DFT results

platinum(001)/BaO-terminated cubic perovskite-type barium zirconate (001) interface; r²SCAN+rVV10 (remark: this method failed a lab check: a work of adhesion's change between two substrates); interfacial cleavage energy: 1.35 J m⁻²; work of adhesion (limited to the metal's work of cohesion): 1.35 J m⁻²; θc: 117 °
Fm-3m Li3Sb(111) on Pn-3m SiC2N4(111); r²SCAN+rVV10; work of separation (WoS): 0.945 J m⁻²; minimum distance across the interface d_min: 1.94 Å; dipole potential step across the interface: -0.881 eV
Co₂MnSi(111)/MgO₂H₂(0001) junction; r²SCAN+rVV10 (remark: this method failed a lab check: work of separation); work of separation (WoS): 0.760 J m⁻²
argon(100)/RbAgO(110) junction; r²SCAN+rVV10; work of separation (WoS): 0.128 J m⁻²; minimum distance across the interface d_min: 3.43 Å; dipole potential step across the interface: -0.0787 eV
zinc chromite (110)/indium phosphide (110) junction; r²SCAN+rVV10; work of separation (WoS): 1.44 J m⁻²; minimum distance across the interface d_min: 2.18 Å; dipole potential step across the interface: 0.401 eV
gold(111)/aluminum antimonide (111)A junction, fit 2; r²SCAN+rVV10 (remark: this method failed a lab check: work of separation); work of separation (WoS): 1.37 J m⁻²
indium(101)/Sr₃Ti₂O₇(001) junction; r²SCAN+rVV10 (remark: this method failed a lab check: work of separation); work of separation (WoS): 0.689 J m⁻²
Ba₃SnO(100)/Mo₃Ge(100) junction; r²SCAN+rVV10; work of separation (WoS): 1.85 J m⁻²; minimum distance across the interface d_min: 2.73 Å; CPD: -1.12 eV
lead chlorofluoride (001)/bismuth oxyiodide (001) junction, fit 2; r²SCAN+rVV10; work of separation (WoS): 0.188 J m⁻²; minimum distance across the interface d_min: 3.60 Å; dipole potential step across the interface: 0.0725 eV
thallium(III) fluoride (101)/silicon(111) junction; r²SCAN+rVV10; work of separation (WoS): 3.42 J m⁻²; minimum distance across the interface d_min: 1.60 Å; dipole potential step across the interface: 1.99 eV
silicon(100)/bismuth germanate (100) junction, fit 2; r²SCAN+rVV10; work of separation (WoS): 1.73 J m⁻²; minimum distance across the interface d_min: 1.62 Å; dipole potential step across the interface: -0.756 eV
calcium telluride (100)/Ca₄P₂O(001) junction; r²SCAN+rVV10; work of separation (WoS): 1.11 J m⁻²; minimum distance across the interface d_min: 2.98 Å; dipole potential step across the interface: 1.01 eV
gold(111)/silver aluminum telluride (101) junction; r²SCAN+rVV10 (remark: this method failed a lab check: work of separation); work of separation (WoS): 0.938 J m⁻²
tantalum(110)/B-type pentoxide-type tantalum pentoxide (111) interface; r²SCAN+rVV10 (remark: this method failed a lab check: a work of adhesion's change between two substrates); interfacial cleavage energy: 2.34 J m⁻²; work of adhesion (limited to the metal's work of cohesion): 2.34 J m⁻²; θc: 101 °
calcium zirconate (010)/La₄Ti₃O₁₂(101̄4) junction; r²SCAN+rVV10; work of separation (WoS): 1.73 J m⁻²; minimum distance across the interface d_min: 1.96 Å; dipole potential step across the interface: 0.353 eV
F-43m AlSb(110) on F-43m ScPdSb(110); r²SCAN+rVV10; work of separation (WoS): 1.87 J m⁻²; minimum distance across the interface d_min: 2.68 Å; dipole potential step across the interface: 0.0658 eV
P63/mmc Mg(0001) on P6/mmm YSi2(10-10), fit 2; r²SCAN+rVV10; work of separation (WoS): 1.64 J m⁻²; minimum distance across the interface d_min: 2.64 Å; CPD: -0.722 eV
aluminum(111)/IGZO(112̄0) junction; r²SCAN+rVV10 (remark: this method failed a lab check: work of separation); work of separation (WoS): 1.71 J m⁻²
Zr₃GeO₈(101)/gallium phosphate (101̄0) junction; r²SCAN+rVV10; work of separation (WoS): 1.61 J m⁻²; minimum distance across the interface d_min: 1.84 Å; dipole potential step across the interface: -2.93 eV
Ag₂BaS₂(101̄1)/lithium iodide (100) junction; r²SCAN+rVV10; work of separation (WoS): 0.420 J m⁻²; minimum distance across the interface d_min: 2.47 Å; dipole potential step across the interface: -0.150 eV
zirconium nitride (100)/titanium(101̄0) junction; r²SCAN+rVV10; work of separation (WoS): 3.30 J m⁻²; minimum distance across the interface d_min: 2.15 Å; CPD: -1.88 eV
P42/mnm GeO2(100) on I-42d AgAlTe2(110); r²SCAN+rVV10; work of separation (WoS): 0.870 J m⁻²; minimum distance across the interface d_min: 1.81 Å; dipole potential step across the interface: 0.867 eV
cubic zinc sulfide (100)/BiGaO₃(001) junction; r²SCAN+rVV10; work of separation (WoS): 1.54 J m⁻²; minimum distance across the interface d_min: 1.97 Å; dipole potential step across the interface: 1.25 eV
hafnium(0001)/boron arsenide (111)B junction, fit 2; r²SCAN+rVV10 (remark: this method failed a lab check: work of separation); work of separation (WoS): 3.96 J m⁻²
Ni(001) on Nb2O5(100) (B-type pentoxide structure); r²SCAN+rVV10 (remark: this method failed a lab check: a work of adhesion's change between two substrates); interfacial cleavage energy: 1.47 J m⁻²; work of adhesion (limited to the metal's work of cohesion): 1.47 J m⁻²; θc: 120 °
sodium fluoride (100)/AlO₂H(100) junction; r²SCAN+rVV10; work of separation (WoS): 0.376 J m⁻²; minimum distance across the interface d_min: 1.54 Å; dipole potential step across the interface: -1.02 eV
cubic gallium nitride (110)/silicon carbide (110) (F4̄3m) junction; r²SCAN+rVV10; work of separation (WoS): 6.00 J m⁻²; minimum distance across the interface d_min: 1.79 Å; dipole potential step across the interface: -0.968 eV
LiC(011)/indium monoselenide (0001) (P6₃/mmc) junction; r²SCAN+rVV10; work of separation (WoS): 0.220 J m⁻²; minimum distance across the interface d_min: 2.98 Å; dipole potential step across the interface: -0.0554 eV
magnesium(0001)/SrSn₂As₂(0001) junction; r²SCAN+rVV10; work of separation (WoS): 0.538 J m⁻²; minimum distance across the interface d_min: 2.95 Å; CPD: 0.0929 eV
P42/mnm TiO2(100) on Fm-3m HfO2(111); r²SCAN+rVV10; work of separation (WoS): 1.85 J m⁻²; minimum distance across the interface d_min: 1.78 Å; dipole potential step across the interface: 0.572 eV
molybdenum disilicide (001)/magnesium oxide (100) junction; r²SCAN+rVV10 (remark: this method failed a lab check: work of separation); work of separation (WoS): 0.686 J m⁻²
calcium hexafluoroplatinate (011̄2)/CaSnF₆(011̄2) junction; r²SCAN+rVV10; work of separation (WoS): 0.949 J m⁻²; minimum distance across the interface d_min: 2.23 Å; dipole potential step across the interface: -0.00904 eV